Computed values

TiCpCl2 adsorbed on Al-terminated γ-TiAl(110) was studied in RPBE//rev-vdW-DF2 (remark: the same calculation in rev-vdW-DF2 missed its lab check; may include the slab's own magnetism), where its formation energy referenced to solid Ti and gas-phase CH4, HCl and H2 equals 2.55 eV.
Within r²SCAN, Si at the Sc site in the (111)-oriented Al3Sc/TiN coincidence-lattice interface with Ti-terminated TiN (one impurity atom per 0.87 nm², near-coincidence match of 1:4 surface cells, in-plane rotation 0°, misfit accommodated by straining TiN -3.4% and -3.4%) (remark: this method missed its lab check; an idealized interface, with no sites tried inside the TiN; the conductor would break within itself first) is found to have a free-surface minus interface segregation energy per solute atom (Rice-Wang, negative = embrittling), with the solute on the Al3Sc fracture surface of 0.91 eV and a ΔW_sep/A, solute on the Al3Sc fracture surface of 0.17 J m-2.
Within RPBE-D3//r²SCAN+rVV10, Ta(NMe2)5 adsorbed on amorphous InGaZnO4 with 6.9 OH per nm² (non-dissociative adsorption, θ = 0.86 nm⁻²) (remark: not checked against measurements; one small patch, and a learned potential made the glass; the surface is metastable, as it has a lower form; at best metastable, as a reacted form is lower in r2SCAN+rVV10) is found to have an adsorption energy (negative if bound) of -1.62 eV.
The point defect B_i in monoclinic HfO2 (charge 0, spin 1/2, about C1 symmetry, nucleus: B with 2 O at 1.48 to 1.50 Å and 3 Hf at 2.36 to 2.74 Å, part of the defect and with the most spin) was studied in HSE06 (remark: this charge is never the stable one), where its boron-11 quadrupole coupling constant (QCC) equals -2.19 MHz, its EFG asymmetry parameter η equals 0.21, its integrated spin magnetization in the atom's Voronoi volume equals 0.415 electrons, its s-orbital spin population in the atom's PAW sphere equals 0.026 electrons and its spin-up minus spin-down p occupation in the atom's PAW sphere equals 0.189 electrons.
the gas-phase reaction GeMe3(dmae) → GeMe3 + dmae (dmae: 2-dimethylaminoethoxo) was studied in a collision-limit estimate on r²SCAN-D4//PBE0-D3(BJ) (remark: not checked against measurements), where its upper bound on log10(k∞/s⁻¹) at 200 °C equals -17.5, its upper bound on log10(k∞/s⁻¹) at 300 °C equals -10.9 and its upper bound on log10(k∞/s⁻¹) at 400 °C equals -6.3.
a 6-atom Mo cluster on TiN(111), with a full layer of F in the places of the next N (lowest form found, unreacted with the surface) was studied in RPBE (remark: the same calculation in r2SCAN+rVV10 missed its lab check; a larger cell may hold a lower, longer shape; rests on an intact structure that is metastable against reacting with the surface; an idealized termination), where its ΔE of fission into supported clusters of size 4 and 2 equals 4.76 eV.
Within r²SCAN+rVV10, tetrakis(tert-butoxo)hafnium adsorbed on a full inhibitor layer of butylphosphonic acid (bound by BuPO3H2 → PC4H10O3* + ½ H2; 5.4 per nm²) on bare Cu(111) (1.48 nm² cell) (remark: not checked against measurements) is found to have an energy of molecular adsorption, with negative values meaning bound of -0.64 eV.
Within transition-state theory on r²SCAN+rVV10, the etch step (*O)3Si(OH) + HF(g) + HF(g) → (*O)2SiF(OH) + *OH + HF(g) (HF breaking the Si-O back bond, with a second HF as the proton's relay) on amorphous SiO2 slab with an areal density of 4.1 OH per nm² (initial d(Si–O) = 1.60, 1.63, 1.64, 1.64 Å at one Si site, 1.45 nm² supercell) (remark: this method missed its lab check on barriers; one patch of a glass that a learned potential made; one site of one small amorphous model; the surface is metastable, as it has a lower form) is found to have a lg(k/s⁻¹) at 25 °C, reactant already adsorbed of -4.1, a lg(k/s⁻¹) at 250 °C, reactant already adsorbed of 2.8 and a lg(k/s⁻¹) at 600 °C, reactant already adsorbed of 6.3.